WC gives ordered PbS0.5Se0.5 (R-3m, #166) (remark: doubtful: it includes the strain energy of another functional's geometry) an enthalpy of formation of -0.54 eV/atom.